{"compound": "Si(100) 2×1 with both atoms of every dimer bearing one H", "system": "etch step (*Si)2(*SiH)SiF + HF(g) → (*Si)(*SiH)SiF2 + *SiH (HF breaking the Si-Si back bond), 1.18 nm² cell", "method": "transition-state theory on ωB97M-V//r2SCAN+rVV10 with a CCSD(T) cluster correction", "remark": "r2SCAN+rVV10 missed its lab check on barriers", "log10 r (r in s⁻¹ per free site) from the gas phase at 1 Torr, 25 °C": -22.1, "log10 r (r in s⁻¹ per free site) from the gas phase at 1 Torr, 250 °C": -11.3, "log10 r (r in s⁻¹ per free site) from the gas phase at 1 Torr, 600 °C": -5.4, "log10 of the unimolecular rate constant in s⁻¹ at 25 °C, adsorbed state to transition state": -17.7, "log10 of the unimolecular rate constant in s⁻¹ at 250 °C, adsorbed state to transition state": -4.8, "log10 of the unimolecular rate constant in s⁻¹ at 600 °C, adsorbed state to transition state": 2.1}
{"compound": "amorphous SiO2 surface with a coverage of 4.1 OH/nm²", "system": "etch step (*O)SiF3 + FNO(g) → *ONO + SiF4(g) (FNO breaking the last Si-O back bond; once the site has reacted with 2 HF), at the Si that starts bonded to F at 1.56, F at 1.57, F at 1.57 and O at 1.60 Å, whose 1.60 Å bond breaks, 1.45 nm² cell", "method": "transition-state theory on HSE06-D3(BJ)//r2SCAN+rVV10 with a CCSD(T) cluster correction", "remark": "r2SCAN+rVV10 missed its lab check on barriers; a lower path may exist; one patch of a glass that a learned potential made; one site of one small amorphous model; the products lie above the transition state; the surface is metastable, as it has a lower form", "log₁₀ of the barrier-crossing rate (s⁻¹ per free site) from the gas phase at 25 °C and 1 Torr": -0.2, "log₁₀ of the barrier-crossing rate (s⁻¹ per free site) from the gas phase at 250 °C and 1 Torr": 0.6, "log₁₀ of the barrier-crossing rate (s⁻¹ per free site) from the gas phase at 600 °C and 1 Torr": 1.1, "common logarithm of the rate coefficient in s⁻¹ for crossing the barrier from the adsorbed state at 25 °C": 4.8, "common logarithm of the rate coefficient in s⁻¹ for crossing the barrier from the adsorbed state at 250 °C": 7.6, "common logarithm of the rate coefficient in s⁻¹ for crossing the barrier from the adsorbed state at 600 °C": 9.1}